KPt₂Se₃ (R3̄m), at the lattice parameters of RbPt₂Se₃; DFT-PBEsol; computed smallest valence-to-conduction band gap at the same k-point 0.989 eV